Computed values

1. rhombohedral BAl6P6As (space group R3m, rhombohedral): PET-MAD-S 1.6 (machine-learned potential) formation energy per atom -0.55 eV/atom
2. Tl3NbO4 (space group Imm2): DFT (r2SCAN) lattice parameter a 6.181 Å, length of lattice vector b 8.410 Å, lattice parameter c 6.592 Å, ρ 7.463 g/cc, average nearest-neighbour interatomic distance 2.080 Å, minimum distance from Tl to its nearest neighbors 2.443 Å
3. orthorhombic Pb4SSe3 (space group Pmmm, orthorhombic): DFT (r2SCAN) volume per atom 28.8 Å^3/atom
4. orthorhombic Sr2CoO3 (space group Immm, orthorhombic): rigid-ion Morse (force field) (remark: doubtful: it relaxed to a cell whose proportions differ from the given one's by over 8%) modulus of rigidity (Hill average) 40.72 GPa, VRH-averaged elastic modulus E 104.8 GPa, Poisson's ratio (Voigt–Reuss–Hill average) 0.287, longitudinal sound speed in the polycrystalline material 5.137 km/s, transverse elastic wave velocity in the polycrystal 2.808 km/s, Debye temperature from elastic constants 377.0 K
5. tetragonal Ti2RuB2 (space group P4/mbm, tetragonal): optB86b-vdW volume per atom 10.9 Å^3/atom
6. tetragonal Sr3AlO4F (space group I4/mcm, tetragonal): optB88-vdW theoretical Eg^dir 4.749 eV
7. tetragonal HfCu (space group P4/nmm, tetragonal): SOGGA Debye temperature from elastic constants 298.0 K
8. Ca2PdAu (space group Fm-3m), +0.5% biaxial strain in the (110) plane: MS2 volume per atom 22.8 Å^3/atom